Simulation summary

1. Ba$_3$Zr$_2$Te$_2$S$_5$ (space group I4/mmm): r²SCAN+rVV10 volumetric mass density 4.87 g/cm³, decomposition energy ΔE$_d$ (compound minus competing phases) 11 meV per atom, crystal binding energy relative to isolated atoms 5.34 eV per atom
2. Na$_2$Sr(CO$_3$)$_2$ (space group R$\bar{3}$): DFT-r2SCAN volumetric mass density 2.98 g/cm³, decomposition energy ΔE$_d$ (compound minus competing phases) 37 meV per atom, crystal binding energy relative to isolated atoms 5.40 eV per atom